DFT results

| Crystal | Symmetry | System | Method | Remark | Result |
|---|---|---|---|---|---|
| PtO2 | Pa-3 | - | HSE06 hybrid DFT | - | computed lowest direct bandgap 1.531 eV; harmonic mean of the directional hole effective masses 2.035 m0 |
| cubic V₄GaS₈ | - | (001)-plane biaxial strain: +1.5% | r2SCAN meta-GGA | - | density ρ 3.868 g/cc; mean distance to the closest neighbouring atom 2.271 Å; shortest Ga–X distance (X in the first shell) 2.286 Å; longest Ga bond length in the first coordination shell 2.286 Å; strain along the (001) plane normal -1.244 % |
| Mo₂Zr₂S₅Te₃ | P3m1, No. 156 | lattice parameters set to Mo₂W₂S₅Te₃ values | r2SCAN+rVV10 | - | DOS near E_F (about ±0.4 eV) 0.314 states/eV per atom; spin polarisation near the Fermi level 12.36 %; isotropic shear modulus μ (Hill approximation) 25.15 GPa; Hill Young's modulus E_H 67.30 GPa; elastic stiffness coefficient c11 165.6 GPa; elastic stiffness coefficient c12 90.73 GPa |
| SrMn₂O₈ | P-3m1, No. 164 | - | HSE06+D3(BJ) | - | electron effective mass m* 1.64 m0 |
| Ni2GaSnAl | P2/m | - | DFT (PBEsol) | - | DOS near E_F (about ±0.4 eV) 0.255 states/eV per atom |
| Ba6MoW3O18 | R3 | - | DSH | - | computed lowest direct bandgap 5.818 eV |
| GaB₂N₂As | Fmm2, No. 42 | lattice parameters set to AlB₂N₂As values | LAK | doubtful | harmonic mean of the directional hole effective masses 0.897 m0 |
| Ti₂Si₂O₇ | C2/m, No. 12 | under uniaxial strain of +2.25% in the [010] direction, other dimensions fixed | DFT (PBEsol) | - | mean distance to the closest neighbouring atom 1.710 Å; shortest Ti–X distance (X in the first shell) 2.037 Å; longest Ti bond length in the first coordination shell 2.100 Å |